Computed values

When the gas-phase dissociative electron attachment e⁻ + SiCl(OEt) → SiCl⁻ + OEt is calculated with ωB97M-V//ωB97X-D3(BJ) (remark: not checked against measurements; a structure keeps a stray imaginary mode), the thermochemical threshold energy at 0 K is 3.70 eV.

We ran PBE0-D3(BJ) on r2SCAN+rVV10 geometries on the reaction Si-O + NH3 → Si-NH2 + H-O of one molecule with one Si-O bond in porous OSG low-k dielectric (SiCOH) with Si:CH3 = 3:2 (represented by Si<sub>27</sub>C<sub>18</sub>O<sub>45</sub>H<sub>54</sub>) (at one 1.63 Å bond selected for a low product energy, attacked Si coordinated by 3 O and 1 C, leaving O by 2 Si, Si–O–Si angle 138°) (remark: barely checked against measurements; the glass is a bond-switching model; probably about 0.2 eV too low, to judge by coupled cluster on molecules) and found that its transition-state energy (relative to the free gas and the empty glass) is 1.37 eV and its activation barrier (from the molecule's lowest state beside the bond) is 1.72 eV.